## bilayer of WSSe (S-W-Se from the bottom) on MoSe2 midway between AbA BcB and AbA CaC stacking, sites lettered from the bottom, anions in capitals, strained to a common lattice
rev-vdW-DF2 in Quantum ESPRESSO on VASP's geometries results
remark: not checked against measurements; sensitive to the choice of valence shells
total energy referenced to the AbA BcB-stacked structure: 17.80 meV per unit cell

## pristine GaAs (110) facet, surface Ga atom (bonded to 3 As, and to Cl of the adsorbate; 0.2 Å below the adsorbate-free surface's top heavy atom) beside reacted SiCl4 (split into Cl3Si (on As) and Cl (on Ga)), coverage 0.74 per nm²
r²SCAN ΔSCF on r²SCAN+rVV10 geometries results
remark: its lab check passed, but had no case like this; other products may be lower
Ga 2p3/2 chemical shift referenced to the substrate's own Ga 2p3/2 line: 0.18 eV
Ga 2p3/2 CLS in the initial-state approximation, relative to the substrate peak: -0.19 eV
screening component of the substrate-referenced gallium 2p3/2 binding-energy shift: 0.37 eV

## HF adsorption complex on hydroxylated m-ZrO₂(1̄11) (2.3 terminal OH/nm², 2.3 bridging OH/nm², 2.3 H₂O/nm²), coverage 0.75 per nm², intact
HSE06-D3//r²SCAN+rVV10 results
remark: not checked against measurements; at best metastable, as a reacted form is lower in r2SCAN+rVV10
ΔE_ads (negative means binding): -0.80 eV

## a-In–Ga–Zn–O with cation ratio In:Ga:Zn = 3:1:2, O atom (bonded to 3 In; 2.73 Å from the defect) at interstitial H (charge -1; as a hydroxyl; nearest metals Zn at 2.3 Å, In at 2.4 Å, In at 2.7 Å, In at 2.8 Å and In at 3.0 Å)
LAK on r²SCAN geometries results
remark: such values missed their lab check; a learned potential made the glass; metals trap two of the electrons, and in HSE06 such forms are almost never as stable as charge +1; includes a lasting rearrangement of the glass
oxygen-17 quadrupolar coupling C_Q: 4.54 MHz

## V_O-2H complex in a-InGaZnO₄, 16 sampled sites that can trap electrons, Fermi level at the conduction band minimum
HISS results
remark: a learned potential made the glass; not checked against measurements
proportion of sites with equilibrium charge state +2: 75 %
proportion of sites with equilibrium charge state 0: 25 %

## gaseous InH(OH), name: hydrido(hydroxo)indium
ωB97M-V without VV10//ωB97X-D3(BJ) results
remark: not checked against measurements
orientationally averaged static electronic polarizability: 7.46 Å^3

## monoclinic HfO₂, S on the O site, threefold O site, neutral, S relaxed off the site
DFT-PBEsol results
distance r(S–Hf) to the nearest Hf (counting atoms neighbouring S or its initial position): 2.37 angstrom
stretching constant k(S–Hf) for the nearest Hf among atoms neighboring S or its starting site: 11.7 eV/Å²
interatomic distance from S to its 2nd nearest Hf among the neighbours of S and of its original site: 2.38 angstrom
longitudinal force constant between S and the 2nd nearest of the Hf atoms neighboring it or its starting site: 10.2 eV/Å²
S–Hf distance for the 3rd nearest Hf atom among the neighbors of S and of its initial site: 2.55 angstrom
S–Hf stretching force constant for the 3rd nearest Hf among the neighbors of S and of its initial site: 4.4 eV/Å²

## Cu monomer on the bare TiN(111) surface with Ti termination
rev-vdW-DF2 results
remark: the same calculation in r2SCAN+rVV10 missed its lab check on barriers; the program warned about an electronic state
lowest hopping diffusion barrier: 0.118 eV

## gas-phase reaction SiMe3(OtBu) → SiMe3 + OtBu
r²SCAN-D4//PBE0-D3(BJ) results
remark: not checked against measurements
reaction enthalpy for bond cleavage at 298 K: 458.4 kJ/mol

## wurtzite GaN with Li on 8.33% of the cation sites and Nb on 8.33% of the cation sites, stress-free, one quasi-random Ga40Li4Nb4N48 cell
r²SCAN+rVV10 results
remark: not checked against measurements
cell parameter a: 3.218 angstrom
c: 5.165 angstrom

## wurtzite GaN, Mn on the Ga site, with the pure elements as reservoirs
DFT-HSE06 results
remark: a hybrid suits this metal reservoir poorly; not checked against measurements
E_form (EF at midgap): 1.14 eV
energetically most favorable charge state, Fermi level halfway between VBM and CBM: -1 e
formation energy (charge +2, Fermi level at VBM): -0.19 eV
formation energy (charge +1, Fermi level at VBM): 0.27 eV
formation energy (charge 0, Fermi level at VBM): 1.16 eV
formation energy (charge -1, Fermi level at VBM): 2.75 eV

## H-passivated Si(100)-2×1 (one H on every dimer atom) after H-to-Cl exchange at an areal density of 6.8 nm⁻², recoil ejection of SiCl from the surface, kick along the outward normal to the group SiCl as a whole, which has 3 Si-Si bonds to the surface and whose Si lies 1.94 Å below the highest atom, 1.18 nm² cell at 0 K
r²SCAN molecular dynamics results
remark: not checked against measurements
estimated asymptotic outward kinetic energy of SiCl for an initial recoil energy of 9.526 eV: 0.24 eV